At the hybrid DFT (HSE06) level, interstitial Pt in ordered Ge₀.₂₅Si₀.₇₅ (P4̄m2) (an ordered alloy) shows a Pt–Si nearest-neighbour bond length for charge 0 of 2.35 Å.